Computed values

compound & system & theory & remark & smallest bond length d(Ti–Si) [Å] & d_max(Ti–Si) [Å] & Ti–F bond length to the adsorbate [Å] \\
\hline
bare C54-TiSi2(001) & surface Ti atom (bonded to 8 Si, and to F of the adsorbate; 0.1 Å above the adsorbate-free surface's top heavy atom; one of 3 alike) beside reacted ClF3 (split into Cl (on Ti) and 3 × F (on Ti)), coverage 0.64 per nm² & r²SCAN+rVV10 & the thin slab distorts; the surface is metastable, as it has a lower form; other products may be lower & 2.61 & 2.89 & 1.79 \\